compound & space group & system & functional & result \\
\hline
InMg$_{2}$Y$_{3}$ & #164 & In-site Cd, doped with 25% cadmium & SOGGA & density of states within about 0.4 eV of the Fermi energy 0.909 states/eV per atom \\
Fe$_{3}$MnNi$_{4}$ & #10 & neutral missing Mn atom, 32-site supercell & HSE06 & density of states within about 0.4 eV of the Fermi energy 0.359 states/eV per atom; spin polarisation in the vicinity of the Fermi level -39.51 %; total spin magnetic moment of the cell 58.29 μB; maximum local spin moment 3.893 μB \\